DFT results

The ligand transfer F* + AlCl(CH3)2 → CH3* + AlFCl(CH3), which hands CH3 to a top Ga atom (originally bonded to 3 F and 2 O; already with 1 CH3 in place of as many F) on fluorinated β-Ga2O3(010), θ(F) = 11.6 nm⁻² (in-plane supercell area: 1.37 nm2) was studied in RPBE//r2SCAN+rVV10 (remark: not checked against measurements; the ligand ends on another atom; the surface is metastable, as it has a lower form), where its energy change from the most tightly bound state found to the separated products equals 0.43 eV.
Within HSE06 (partly with r2SCAN force constants) + T-matrix and Boltzmann transport, the Li_Si defect in zinc-blende silicon carbide (net charge: -1, unpaired electrons: 2, free-carrier scattering omitted) (remark: the same calculation in r2SCAN missed its lab check on dopants that give free carriers; the defect's scattering is probably a little low; leaves out scattering by the defect's spin or reorientation; may not be converged in the phonon mesh; rough, as its electronic state depends on the k-points) is found to have a lattice contribution to the thermal conductivity at 300 K with 1 × 10¹⁷ defects per cm³ of 540 W/m·K, a lattice thermal conductivity (LTC) with 1 × 10^18 defects/cm^3 at T = 300 K of 528 W/m·K, a lattice thermal conductivity κ_l (300 K, 1e19 defects/cm³) of 446 W/m·K, a phononic thermal conductivity at 300 K with 1 × 10²⁰ defects per cubic centimeter of 242 W/m·K and a lattice part of the thermal conductivity at 300 K with 1 × 10²¹ defects per cm³ of 92.6 W/m·K.
The band of the Si-N stretch of NH2 bonded to Si (2 modes per cell) at the reacting site after the step N-H* + Hf(NMe2)4 → N-Hf(NMe2)3* + HNMe2 on β-Si3N4(10-10) with NH2 and NH coverages of 4.5 and 4.5 nm⁻² (slab model with a cell area of 1.3 nm²) was studied in PBEsol (remark: not checked against measurements; the product may have lower forms), where its IR intensity per cell from the dynamic dipole normal to the surface equals 36 km/mol.
Within ωB97M-V/C-PCM//B3LYP-D4, acidic In–N hydrolysis (cluster: InF2(H2O)-NHIn(OH)2(H2O), model for: InN, etchant: aq. H3O⁺) (with 3 extra water molecules treated explicitly, 1 mol L⁻¹ etchant, via hydrolysis) (remark: this method missed its lab check; includes the metal's uptake of water; the metal may hold too few waters; forms with a further bridge, which can be much lower, were left out) is found to have a free energy of the pre-reaction complex with respect to the isolated reactants at 25 °C of -100.5 kJ/mol, a Gibbs energy of the transition state relative to the separated reactants (In-N breaking and H transfer, 25 °C) of -30.5 kJ/mol and a ΔG of the product complex vs. separated reactants (25 °C) of -102.4 kJ/mol.
Within PBEsol on HSE06 geometries, the O_i–Ti_Zr center in monoclinic zirconium dioxide (space group P2_1/c, No. 14) (charge -1, spin 1/2, about C1 symmetry, nucleus: O with 3 Zr at 2.05 to 2.18 Å, 2.53 Å from the atom with the most spin) (remark: this charge is never the stable one) is found to have a ¹⁷O Fermi contact term of -5.94 MHz, a ¹⁷O anisotropic HFCC A_aniso (A∥ = A_iso + 2A_aniso) of -7.39 MHz and a site spin magnetisation (Voronoi-cell integration) of 0.045 electrons.
the reaction SiHN(C(CH3)(NCH3))(CH3)* ⟶ SiN(C(CH3)(NCH3))(CH3)* + H* on a NiSi(010) slab terminated by Ni and Si (cell axes ordered b < a < c) was studied in optB88-vdW//rev-vdW-DF2 (remark: the same calculation in rev-vdW-DF2 missed its lab check), where its transition-state energy relative to the adsorbed reactant equals 0.65 eV.
Within optB88-vdW//rev-vdW-DF2, the surface reaction NH3* + O* → NH2* + OH* on an Al/Cu-terminated θ-CuAl2(101) slab (remark: not checked against measurements) is found to have an energy of reaction with all species adsorbed separately of 0.46 eV.
The reaction H2S(g) → S(surface) + H2(g) on initially unpassivated aluminum (100) surface with sulfur adsorbed to an areal density of 6.3 atoms/nm² (in-plane supercell area: 1.27 nm2) was studied in rev-vdW-DF2//r2SCAN+rVV10 (remark: r2SCAN+rVV10 missed its lab check; a rebuilt layer, which a real surface needn't reach), where its mean differential reaction energy over the range from zero to this coverage equals -1.86 eV.
The N_i–Y_Al center in wurtzite aluminum nitride (space group P6_3mc, No. 186) (charge -3, atom: Al with 5 N at 1.91 to 2.02 Å, 2.0 Å from the defect) was studied in PBEsol ΔSCF on r2SCAN geometries (remark: such values missed their lab check, which had only other elements), where its Al 2p core-level shift relative to the perfect crystal equals -1.70 eV.
Within HISS, In on Si's site near the interface of SiO2 on Si0.75Ge0.25(001) strained to Si (d_int = 3.5 Å (in Si0.75Ge0.25, from interface #1)) (remark: one site in one model; the same calculation in HSE06 missed its lab check) is found to have an energy of the 0/-1 transition level relative to the valence-band edge of Si0.75Ge0.25 of 0.01 eV.
Within HISS, the Zn_Ti defect in rutile titanium dioxide (space group P4_2/mnm, No. 136) (μ_tot(q = 0) = 0 μB, μ_tot(q = -1) = 1 μB, q = -1 in a metastable atomic configuration) (remark: one charge is never the lowest (negative U); the carrier changes its orbital on the way; depends on the cell's size; the host also self-traps holes; from an extrapolated curve; such barriers missed their lab check, and real ones can be far lower) is found to have a classical hole trapping barrier from configuration-coordinate potential energy curves, defect charge -1 before capture of 1.13 eV.
Within DD-RSH-CAM, interstitial Ru in MgAl2O4 spinel (space group Fd-3m) (remark: a lower state may be missing; less sure for a partly filled d or f shell; a charge may not be stable; the host's gap may be too wide; this method missed its lab check) is found to have a trap level E_t − E_v (+/0) of 6.90 eV, a trap depth E_c − E_t (+/0) of 2.34 eV, a trap level E_t − E_v (0/−) of 7.12 eV and a trap depth E_c − E_t (0/−) of 2.12 eV.
The reaction Ti-O + NH3 → Ti-NH2 + H-O of one molecule with one Ti-O bond in TiSi2O6 (amorphous) (lowest located in a site search for this bond type) was studied in r2SCAN on r2SCAN+rVV10 geometries (remark: barely checked against measurements; a learned potential made the glass; probably about 0.2 eV too low, to judge by coupled cluster on molecules; the search is unsure in glasses with a metal; a higher saddle may lie on the way), where its saddle-point energy (isolated molecule + pristine glass taken as zero) equals 0.28 eV.
the fourth transition state in the aqueous cleavage of the Si-Si bond of SiF3-SiH2F (a cluster model of silicon) by F⁻ (3 further explicit waters, etchant at 1 mol/L, associative path; at this point: 2 H transfers) was studied in ωB97M-V/SMD//B3LYP-D4, where its intrinsic atomic orbital partial charge on the central silicon atom equals 2.07 e and its partial charge on the leaving silicon from intrinsic atomic orbital analysis equals 0.36 e.
Within r2SCAN+rVV10, the reaction Ge-Ge + HCl → Ge-Cl + H-Ge of one molecule with one Ge-Ge bond in GeSe (amorphous) (one 2.59 Å bond taken for a low-energy product, attacked Ge (2 Se and 1 Ge neighbours) and leaving Ge (3 Se and 1 Ge neighbours at 107°, 116° and 122° to the bond)) (remark: this method missed its lab check on reaction energies; a learned potential made the glass; the molecule splits at another bond first) is found to have a reaction energy relative to the gas-phase molecule and the pristine glass (negative = exothermic) of -0.42 eV.
a near-interface Si dangling bond with three O back-bonds at SiO2/Si(001) (3.1 Å into the amorphous SiO2 from interface 1, total charge 0, reaction: Si-Cl + H2O → Si-OH + HCl) was studied in r2SCAN (remark: one path at one site in one model; the top is that of the reactants' approach, before the bond breaks; not checked against measurements), where its transition-state energy E_TS referenced to the isolated neutral passivated dangling bond and H2O(g) equals 0.54 eV.
The Cu_Ge defect in diamond-cubic germanium (expt. lattice, Q = -2, spin state S = 1/2, point symmetry ≈ Cs) was studied in DD-PBE0 on HSE06 geometries (remark: probably depends on the cell's size; sensitive to the k-mesh), where its total spin-up minus spin-down population of the Cu atoms equals 0.14 electrons and its total spin-up minus spin-down population of the Ge atoms equals 0.86 electrons.
Within optB86b-vdW on r2SCAN geometries, potassium diffusing by the vacancy mechanism in cubic RuSi (ruthenium monosilicide) (space group Pm-3m, No. 221) (substituting for Ru, as a complex with a vacant Ru site) (remark: not checked against measurements; an upper bound; activation energies built on it missed their lab check) is found to have a barrier to long-range 3D migration of 3.11 eV and a highest saddle-point energy for solute jumps, relative to the most stable solute–vacancy pair of 0.17 eV.
A C atom (bonded to H and 2 C; one of 3 alike) of intact adsorbed MgCp2 on fluorinated (-111) facet of m-HfO2 (θ_F = 18.3 nm⁻²) (adsorbed at an areal density of 0.76/nm²) was studied in HSE06 ΔSCF on r2SCAN+rVV10 geometries (remark: its lab check passed, but had no case like this; the surface is metastable, as it has a lower form; partly dissociated, with a bond stretched by over 18%; a bond of the surface opens; less sure, as electrons probably drifted into a level that the hole pulls down), where its BE(C 1s) relative to E_vac of the surface prior to adsorption (single-line experimental calibration) equals 291.19 eV.
Within PBEsol, the band of the rock of CH2 bonded to two C (mixed with the rock of CH3 bonded to C; the lower in wavenumber of 2 such; one mode per cell) at the reacting site after the step Ru(EtCp)2 → C14H17Ru* + H* (Ru(EtCp)2 dissociates at a C-H bond of an ethyl's CH3) on Ir(111) with a (2×2) O adlayer at quarter-monolayer coverage in fcc hollows (slab model with a cell area of 1.0 nm²) (remark: not checked against measurements; the product may have lower forms) is found to have an IR intensity per cell from the dynamic dipole normal to the surface of 0.2 km/mol.
The band of the O-C stretch of CH3 bonded to O (mixed with the Si-O stretch of O bonded to C and Si; the higher in wavenumber of 2 such; one mode per cell) at the reacting site after the step O-H* + SiPh(OMe)3 → O-SiPh(OMe)2* + MeOH on amorphous SiO2 with 4.1 OH/nm² (slab model with a cell area of 1.5 nm²) was studied in PBEsol (remark: not checked against measurements; one small patch, and a learned potential made the glass; the product may have lower forms), where its IR intensity per cell from the dynamic dipole normal to the surface equals 26 km/mol.
Within PBEsol, amorphous Co20Si80 (melt-quenched, begun with parallel moments) (remark: not fully relaxed; a learned potential made the glass) is found to have a typical d_NN(Co–Co) of 2.65 Å, a characteristic distance from Co to its nearest Si neighbour of 2.23 Å and a typical d_NN(Si–Si) of 2.38 Å.
H⁺ release from aqueous [Au(C3H4N2)(H2O)]⁺ to form dissolved [Au(C3H4N2)(OH)] (ligand, in any protonation state: imidazole) was studied in LC-ωPBE-D3(BJ)/SMD//B3LYP-D4 with no outer waters and a literature proton hydration energy (remark: the same calculation in ωB97M-V/SMD missed its lab check; the method's mean absolute error on like measurements is 4.1 log units), where its acid dissociation constant (pKa) at 25 °C equals 5.3.
Within rev-vdW-DF2, an ordered monolayer of the amine C8H19N (R-NH2 → RNH2*, R = octyl) on bare w-ZnO(10-10) (packing density 4.47 molecules/nm², 3 per supercell) (remark: this kind of calculation missed its lab check; such changes were mostly too negative) is found to have a WF shift vs. uncoated substrate (flat-band vacuum-level step) of -2.60 eV.